Computed values

Formula & Symmetry & Case & Theory & Remark & Result \\
\hline
conversion of H$_{2}$O + Hf(OH)$_{3}$(OHfF(OH)$_{2}$) to HfF(OH)$_{3}$ + Hf(OH)$_{4}$ in water & - & purely implicit solvation in pure water, undissociated molecules at 1 M & r2SCAN-D4/SMD//B3LYP-D4 & checked against only a few measurements & ΔG at 25 °C 5.7 kJ mol⁻¹ \\
reaction NH$_{3}$* + Cl* → NH$_{2}$* + HCl* on the Al/Rh-terminated RhAl(110) surface & - & - & optB88-vdW//rev-vdW-DF2 & the same calculation in rev-vdW-DF2 missed its lab check; only an estimate, as no saddle converged & activation energy relative to the separately adsorbed reactants 1.47 eV \\
bare Mo(110) & - & C atom (in C5H5; bonded to H and 2 C, and to Mo of the surface) of the adsorbed product of the step RuCp2 → Ru(C5H5)* + C5H5*, coverage 0.89 per nm² & RPBE ΔSCF on r2SCAN+rVV10 geometries & not checked against measurements; the product may have lower forms & chemical shift of the carbon 1s binding energy relative to C with one H, 2 C and one Ru as neighbours in ruthenocene vapour, with the surface's pre-adsorption work function added -1.51 eV \\
LuPdIn & P$\bar{6}$2m & r²SCAN geometry & r2SCAN+SOC + Boltzmann transport with a constant mean free path & the same calculation in r2SCAN missed its lab check; the mean Hall coefficient's sign depends on the scattering that is assumed; so anisotropic that a polycrystal's value can lie far from the mean & normal Hall coefficient at 295 K (low field along a, negative for n-type conduction) 0.503 ×10⁻¹⁰ m³/C; low-field ordinary Hall coefficient R$_{H}$ at 295 K for B ∥ c -4.08 ×10⁻¹⁰ m³/C; directional mean of the ordinary Hall coefficient for ω$_{cτ}$ ≪ 1 at 295 K (R$_{H}$ < 0 for electrons) -1.02 ×10⁻¹⁰ m³/C \\
a-SiO$_{2}$ with a surface fluorine concentration of 4.1 at./nm² & - & etch step (*O)SiF3 + HF(g) + HF(g) → *OH + HF(g) + SiF4(g) (HF breaking the last Si-O back bond, with a second HF as the proton's relay; once the site has reacted with 1 HF), Si center with bond distances of 1.56, 1.57 and 1.57 Å to F and 1.61 Å to O before reaction, 1.61 Å bond cleaved, 1.45 nm² simulation cell & HSE06-D3(BJ)//r2SCAN+rVV10 with a CCSD(T) cluster correction & not checked against measurements; one patch of a glass that a learned potential made; one site of one small amorphous model; the surface is metastable, as it has a lower form & co-adsorption energy of the two reactant molecules (negative if bound) -0.58 eV; ΔE$_{rxn}$ with reactants and products at infinite separation -0.20 eV; E(adsorbed products) − E(separated reactants) -0.81 eV; ΔE for desorbing both volatile reaction products 0.62 eV \\
isolated neutral Ne–Mg atom pair & - & lowest potential curve found, separated-atom asymptote set to zero & scalar-relativistic Hartree-Fock & not checked against measurements & interatomic potential energy U(r) at r = 1.4 Å 5.149 eV; interatomic potential energy U(r) at r = 1.5 Å 3.508 eV; interatomic potential energy U(r) at r = 1.6 Å 2.503 eV; interatomic potential energy U(r) at r = 1.8 Å 1.458 eV; interatomic potential energy U(r) at r = 2 Å 0.963 eV; interatomic potential energy U(r) at r = 2.2 Å 0.670 eV \\
loss of one H atom from adsorbed CH$_{3}$C(C)CHC(C)CH$_{2}$ to the Ru(0001) surface, leaving CH$_{3}$C(C)CHC(C)CH* and H* & - & - & harmonic transition-state theory on rev-vdW-DF2 & this method missed its lab check on barriers & log10(k$_{f}$/s⁻¹) at 200 °C 6.8; log10(k$_{f}$/s⁻¹) at 300 °C 7.9; log10(k$_{f}$/s⁻¹) at 400 °C 8.7; log10 of the site-normalized backward rate constant in s⁻¹ at unit coverages, 300 °C 8.6 \\
amorphous In-Ga-Zn oxide (In:Ga:Zn = 4:2:3) & - & O atom (of a hydroxyl; neighbours Zn at 2.02 Å (which has 4 O), In at 2.21 Å (6 O), Zn at 2.26 Å (5 O); H at 0.970 Å; 0.97 Å from the defect) at interstitial H (charge +1; as a hydroxyl; nearest metals Zn at 2.5 Å, Zn at 2.7 Å, Zn at 2.8 Å, In at 2.9 Å and Ga at 3.6 Å) & LAK ΔSCF on r2SCAN geometries & a learned potential made the glass; without the cell's charged background, about 0.2 eV higher per unit of positive charge & O 1s XPS binding energy shift vs. the mean over O atoms in the defect-free film 1.69 eV \\